Within DFT (r2SCAN), aluminum monophosphide [F-43m] (fully relaxed (111)[-1-12] shear deformation) (remark: past the first instability in r2SCAN) is found to have a strain normal to the plane (at 28% shear strain) of 2.5 %, a strain normal to the plane (at 31.5% shear strain) of 3.1 %, a strain normal to the plane (at 32.9% shear strain) of 3.3 %, a strain normal to the plane (at 35% shear strain) of 3.5 % and a strain normal to the plane (at 38.5% shear strain) of 3.4 %.
Within DFT-PBEsol, Fe [Im-3m] (in shear on (110) along [001], other stresses relaxed) is found to have a strain normal to the plane (at 21% shear strain) of 6.6 %.
zirconium(III) nitride [Fm-3m] ([1-10] shear on (110) at fixed hydrostatic p = 8 GPa, other σij relaxed, σ and ε taken with respect to the unsheared state at p) was studied in DFT (r2SCAN) (remark: past the first instability in r2SCAN), where its strain normal to the plane (at 14% shear strain) equals 3.4 %, its strain normal to the plane (at 17.5% shear strain) equals 5.4 %, its strain normal to the plane (at 21% shear strain) equals 7.6 % and its strain normal to the plane (at 24.5% shear strain) equals 9.8 %.
indium monoarsenide [F-43m] ((110) equi-biaxial tensile straining with free Poisson relaxation perpendicular to the plane) was studied in DFT (r2SCAN), where its strain normal to the plane (at 12% biaxial strain) equals -5.0 %, its strain normal to the plane (at 14% biaxial strain) equals -5.4 %, its strain normal to the plane (at 16% biaxial strain) equals -5.8 %, its strain normal to the plane (at 18% biaxial strain) equals -6.2 %, its strain normal to the plane (at 20% biaxial strain) equals -6.6 % and its strain normal to the plane (at 22% biaxial strain) equals -7.1 %.
AuSn [P63/mmc] (NiAs structure, sheared on the (10-10) plane in the [-12-10] direction, all other stresses zero) was studied in DFT (r2SCAN), where its strain normal to the plane (at 1.4% shear strain) equals 0.0 %, its strain normal to the plane (at 3.5% shear strain) equals -0.1 %, its strain normal to the plane (at 7% shear strain) equals -0.6 %, its strain normal to the plane (at 10.5% shear strain) equals -0.6 %, its strain normal to the plane (at 14% shear strain) equals -0.5 % and its strain normal to the plane (at 17.5% shear strain) equals -0.5 %.
W [Pm-3n] (A15 structure, in shear on (001) along [010], other stresses relaxed) was studied in DFT (r2SCAN), where its strain normal to the plane (at 21% shear strain) equals 0.9 %, its strain normal to the plane (at 24.5% shear strain) equals 1.2 %, its strain normal to the plane (at 28% shear strain) equals 1.3 %, its strain normal to the plane (at 31.5% shear strain) equals 1.5 %, its strain normal to the plane (at 35% shear strain) equals 1.6 % and its strain normal to the plane (at 38.5% shear strain) equals 1.8 %.
An ordered alloy with B substituting for 1 of 2 Al atoms in aluminium nitride [P63mc] (AlBN2 on the wurtzite lattice, uncharged Cm cell, B filling entire (0001) planes, pure shear on (10-10) toward [-12-10], all other stresses held at zero) was studied in DFT (r2SCAN) (remark: the cell distorts with no load, and only one orientation of that was followed; B has broken a bond, so the cell is no longer wurtzite), where its strain normal to the plane (at 15.8% shear strain) equals 5.3 % and its strain normal to the plane (at 17.5% shear strain) equals 5.7 %.
Within DFT (r2SCAN), beryllium telluride [F-43m] (fully relaxed (111)[1-10] shear deformation) is found to have a strain normal to the plane (at 1.4% shear strain) of 0.0 %, a strain normal to the plane (at 3.5% shear strain) of 0.0 %, a strain normal to the plane (at 7% shear strain) of 0.2 %, a strain normal to the plane (at 10.5% shear strain) of 0.3 %, a strain normal to the plane (at 14% shear strain) of 0.5 % and a strain normal to the plane (at 17.5% shear strain) of 0.7 %.
Ti2AlC [P63/mmc] (MAX phase, shear on the (0001) plane in the [2-1-10] direction, all other stress components relaxed) was studied in DFT (r2SCAN), where its strain normal to the plane (at 1.4% shear strain) equals 0.0 %, its strain normal to the plane (at 3.5% shear strain) equals 0.1 %, its strain normal to the plane (at 7% shear strain) equals 0.5 %, its strain normal to the plane (at 10.5% shear strain) equals 0.9 %, its strain normal to the plane (at 12.2% shear strain) equals 1.2 % and its strain normal to the plane (at 14% shear strain) equals 1.5 %.
Within DFT (r2SCAN), GeTe [R3m] (polar rhombohedral structure, in shear on (11-20) along [-1101], other stresses relaxed) (remark: the structure may change to another form before the highest stress) is found to have a strain normal to the plane (at 5.7% shear strain) of 6.0 %, a strain normal to the plane (at 6.1% shear strain) of 6.0 %, a strain normal to the plane (at 7% shear strain) of 6.7 %, a strain normal to the plane (at 8.8% shear strain) of 7.8 %, a strain normal to the plane (at 10.5% shear strain) of 9.4 % and a strain normal to the plane (at 11.3% shear strain) of 10.3 %.
Within DFT (r2SCAN), niobium trialuminide [I4/mmm] (D0₂₂ structure, equibiaxial tension in (110), normal direction relaxed) is found to have a strain normal to the plane (at 12% biaxial strain) of -2.2 %.
aluminium arsenide [F-43m] (fully relaxed (001)[100] shear deformation) was studied in DFT (r2SCAN), where its strain normal to the plane (at 21% shear strain) equals 3.8 %, its strain normal to the plane (at 24.5% shear strain) equals 4.7 %, its strain normal to the plane (at 28% shear strain) equals 5.3 %, its strain normal to the plane (at 31.5% shear strain) equals 5.9 %, its strain normal to the plane (at 35% shear strain) equals 6.2 % and its strain normal to the plane (at 38.5% shear strain) equals 11.1 %.
nickel monoaluminide [Pm-3m] (fully relaxed (112)[11-1] shear deformation) was studied in DFT (r2SCAN), where its strain normal to the plane (at 1.4% shear strain) equals -0.3 %, its strain normal to the plane (at 3.5% shear strain) equals -0.6 %, its strain normal to the plane (at 7% shear strain) equals -1.1 % and its strain normal to the plane (at 10.5% shear strain) equals -1.4 %.